Simulation summary

1. Mg3In intermetallic (space group #194), Ge atom occupying an In lattice site, 1 of 12 replaced: DFT-HSE06 N(E) within ~0.4 eV of EF 0.382 states/eV per atom
2. lanthanum orthoantimonate (space group #88), (001) slab, slab thickness = 8.7 Å: DFT-r2SCAN γ_surf 0.88 J/m²
3. hafnium zirconium palladium germanide HfZr3Pd4Ge4 (space group #8): DFT-HSE06 N(E) within ~0.4 eV of EF 0.211 states/eV per atom
4. RuNiSi (space group P3m1): DFT-r2SCAN N(E) within ~0.4 eV of EF 0.566 states/eV per atom
5. Pd3Au2Al intermetallic (space group #65): DFT-r2SCAN unit-cell parameter a 4.170 Å, lattice parameter b 12.48 Å, unit-cell edge length c 7.173 Å, mass per unit volume 13.17 g/cm3, mean nearest-neighbour distance 2.669 Å, mean Al–neighbor distance (12 nearest neighbors) 2.743 Å
6. Ge2O3 (space group R-3), sheet, 2 layers: DFT (LDA) harmonic average of the effective mass of holes over crystal directions 1.488 m_0
7. hafnium zirconium germanide Hf3Zr2Ge3 (space group #193), As atom occupying a Ge lattice site, 1 of 12 replaced: r²SCAN+SOC (remark: doubtful: it includes the strain energy of another functional's geometry) ΔE_sub -0.51 eV
8. Ta3In (space group P4/mmm), (110) surface, 7.2 Å film: DFT-r2SCAN γ_surf 2.10 J/m²
9. magnesium hexafluorostannate (space group #148), (11-20) slab, slab thickness = 5.3 Å: DFT-PBEsol CBM depth below vacuum 4.76 eV
10. Ca2Ta2O7 (space group Fd-3m), Gd substituting for Ca, 1 in 8: DFT-PBEsol (remark: doubtful) total spin magnetic moment of the cell 6.445 μ_B, maximum site-projected spin moment 6.800 μ_B
11. Hf2CuZn6 (space group P-3m1): DFT-HSE06 N(E) within ~0.2 eV of EF 0.471 states/eV per atom
12. Mg12Zn2InGa3 intermetallic (space group #174): DFT-r2SCAN mass per unit volume 3.453 g/cm3, mean nearest-neighbour distance 2.833 Å, unit-cell parameter a 7.893 Å, unit-cell edge length c 6.653 Å, mean Ga–neighbor distance (11 nearest neighbors) 3.003 Å, mean In–neighbor distance (11 nearest neighbors) 3.079 Å
13. Nb4B2SnP (space group #187), neutral vacancy on the P sublattice, 32-site supercell: SOGGA N(E) within ~0.4 eV of EF 0.444 states/eV per atom
14. TaMn intermetallic (space group #221), (110) slab, slab thickness = 8.6 Å: DFT-r2SCAN mean nearest-neighbour distance 2.635 Å, height difference between the highest and lowest nuclei in the film 6.550 Å, closest atom–atom distance 2.633 Å
15. NaPSe3 (space group #2), (100) slab, slab thickness = 11.8 Å: SG4 calculated VBM–CBM gap 1.35 eV
16. Fr3FeF6 (space group Fm-3m): DFT-PBEsol softest optical mode frequency at q = 0 (negative if unstable) -60.10 1/cm
17. Hg2SeTe (space group #121): DFT-r2SCAN calculated VBM–CBM gap 0.00 eV
18. Li2AgAsS4 (space group #121), (100) slab, slab thickness = 8.3 Å: GAM CBM depth below vacuum 4.73 eV
19. LaTiSb2 (space group P4/nmm), (101) surface, 11.9 Å film: HSEsol calculated VBM–CBM gap 0.00 eV
20. calcium nickel silver antimonide Ca2Ni3AgSb4 (space group #115), neutral vacancy on the Ca sublattice, vs. pure elements, 30 atoms/cell: PET-OMAD-S (machine-learned potential) E_form 3.02 eV
21. Pb3SeTe2 (space group #71), Cl atom occupying a Te lattice site, 10% Cl-doped: DFT-HSE06 (remark: doubtful: the k-mesh, or the interpolation on it, may be too coarse) calculated max. energy gap near EF 0.885 eV
22. alpha-lithium azide, (010) slab, slab thickness = 8.2 Å: DFT-r2SCAN γ_surf 0.25 J/m²
23. In3Al4As5Sb2 (space group #8), Pb atom occupying an In lattice site (site 2 of 3), 1 of 9 replaced: HSE12s (remark: doubtful) total spin magnetic moment of the cell 0.500 μ_B, maximum site-projected spin moment 0.066 μ_B
24. TaCo intermetallic (space group #194): r²SCAN+rVV10 N(E) within ~0.4 eV of EF 1.107 states/eV per atom